AgAuS (space group P21/m), +1% biaxial strain in the (100) plane / r2SCAN+D3(BJ) / calculated band gap 0.41 eV
CdHgSTe (space group Pmm2), +0.8% biaxial strain in the (001) plane / WC / strain energy per atom 0.432 meV atom⁻¹ / mean in-plane normal stress in the tension-positive convention 0.285 GPa
Sr2ZnS2F2 (space group P-4m2) / HSE06 hybrid DFT / heat of formation -2.63 eV/atom
Fe2NiPd (space group Cmmm) / DFT (PBEsol) / softest optical mode frequency at q = 0 (negative if unstable) 122.3 1/cm
HfPt2Te6 (space group R-3) / rev-vdW-DF2 / heat of formation -0.48 eV/atom
Ca2Al2Se5 (space group Ima2) / MACE-MPA-0 (machine-learned potential) / volume 25.1 Å3/atom
boron monoselenide (space group R-3m) / DD-r2SCANH / calculated band gap 2.85 eV
Pb3MgSe4 (space group P4/mmm) / HSE06 hybrid DFT / volume 27.6 Å3/atom
LaAgF4 (space group P4/mmm) / DFT (PBEsol) (remark: without LO-TO splitting) / highest-frequency Γ mode without LO–TO splitting 373 1/cm
VMoC2 (space group R3m) / r2SCAN+SOC / heat of formation -0.37 eV/atom
In6NP2As3 (space group P3m1), -2% biaxial strain in the (0001) plane / r2SCAN meta-GGA / strain component in the direction normal to (0001) 1.205 %
Ti3WO8 (space group Immm) / r2SCAN+D3(BJ)-ATM / volume 10.6 Å3/atom
Rb5AuO2Te (space group P4/mmm) / SevenNet-l3i5 (machine-learned potential) / bulk modulus 20 GPa
RuGe2Al6 (space group P-62m) / r2SCAN+SOC / calculated band gap 0.00 eV
Ta2Ti3Ir (space group R-3m) / r2SCAN meta-GGA (remark: without LO-TO splitting) / highest-frequency Γ mode without LO–TO splitting 432 1/cm
IrPt2Zn (space group P4/mmm) / DFT-LDA / density of states within about 0.2 eV of the Fermi energy 0.755 states/eV per atom / average band velocity magnitude at EF 4.548 10⁵ m/s
InAl4AsSb4 (space group R3m), +1.5% uniaxial strain along [11-20], other dimensions held / CHGNet 0.3.0 (machine-learned potential) (remark: without LO-TO splitting) / highest-frequency Γ mode without LO–TO splitting 252 1/cm
LiZrRuBi (space group F-43m) / DFT (PBEsol) / heat of formation -0.40 eV/atom
LiFe2IO6 (space group R3) / DFT (PBEsol) / heat of formation -1.10 eV/atom
BeCdHgSe3 (space group Cm) / HISS / calculated band gap 1.80 eV
CaInSiH (space group P3m1) / HISS / volume 19.9 Å3/atom
Zn9Li (space group P4/mmm) / DFT (PBEsol) / volume 14.2 Å3/atom
InGaAlBSb4 (space group Pm) / WC (remark: doubtful: it includes the strain energy of another functional's geometry) / heat of formation 0.15 eV/atom
TiAu2Ga (space group P63/mmc) / SevenNet-l3i5 (machine-learned potential) / G_Hill 19.89 GPa / polycrystalline Young's modulus (Hill) 56.73 GPa / C11 167.7 GPa / C12 119.2 GPa / C13 104.9 GPa / C33 158.7 GPa